Calculated properties

Formula, Space group, Method, Result, expt.
Bi4Na5Te, Pmmm, optB86b-vdW, mean atomic volume 30.3 Å³/atom, -
MgCa2N2, Cmc21, "r2SCAN, of the electrons alone, at long wavelengths", refractive index 2.367; double refraction 0.087, -
PbMn2As2, P-3m1, r2SCAN+rVV10, conduction-band effective mass 0.47 m_e, -
Pt3Ca5, I4/mcm, r2SCAN meta-GGA, Fermi velocity v_F 4.75 10⁵ m/s, -
PdFe2Ge, P4/mmm, r2SCAN meta-GGA, root-mean-square band velocity at E_F 5.54 10⁵ m/s; ω_p²(majority spin) − ω_p²(minority spin) 18.4 eV², -
V2O5, P4/n, r2SCAN+U+rVV10, ρ_calc 3.58 g cm⁻³; formation energy ΔE_cp relative to the most competing phases -57 meV atom⁻¹, "V2O5 (orthorhombic, Pmmn): density 3.35 g/cm³"
Li5Na3Si2O8, I41, r2SCAN meta-GGA, theoretical band-gap energy 5.07 eV, -
Ba2CdSi2O7, P-421m, r2SCAN meta-GGA, mean atomic volume 16.2 Å³/atom, -
Li2BeC2N4, I-42d, HSE06 hybrid DFT, total magnetic moment per atom 0.00 μB/atom, -
Bi4NbTi2Rb, C2/m, r2SCAN meta-GGA, mean atomic volume 28.2 Å³/atom, -
GaRb3Te3, P63/m, r2SCAN meta-GGA, highest Γ-point phonon frequency without LO–TO splitting 242 cm^-1; wavenumber of the most intense infrared absorption band 242 cm^-1; ratio of strongest-line to total infrared intensity (I_max/I_tot) 53 %; integrated molar absorption coefficient of the strongest IR line 264 km/mol per formula unit; volume-normalized sum of all IR mode intensities 1.43 km/mol per Å³, -
Zn2Mg2KAs3, P-4m2, r2SCAN meta-GGA, E_form -0.60 eV per atom, -